DFT results

| compound | symmetry | system | method | remark | result |
|---|---|---|---|---|---|
| hafnium(IV) oxide | Pca21 | F replacing O complexed with Ti replacing Hf (F_O–Ti_Hf), charge 0, spin 1/2, on the O site with 3 Hf at a mean 2.10 Å, about C1 symmetry, nucleus: O with 2 Hf at 2.01 to 2.09 Å and 1 Ti at 2.12 Å, 2.12 Å from the atom with the most spin | HSE06 | the electron may be partly the host's own | ¹⁷O A-tensor eigenvalue of smallest magnitude -1.61 MHz; intermediate-magnitude principal value of the ¹⁷O hyperfine tensor 4.20 MHz; ¹⁷O A-tensor eigenvalue of largest magnitude 4.79 MHz; core spin-polarisation contribution to A_iso(¹⁷O) 0.58 MHz |
| alpha-quartz silicon(IV) oxide | P3221 | C replacing O complexed with the O vacancy (C_O–V_O), total magnetic moment 1 μB for q = +1 and 2 μB for q = 0 | DD-r2SCAN | the spin is unsure; a lower electronic state was found; the carrier changes its orbital on the way; such barriers missed their lab check, and real ones can be far lower | Marcus barrier height for electron trapping at the defect with charge +1 0.58 eV; Marcus activation energy for hole capture by the defect in charge state 0 0.64 eV |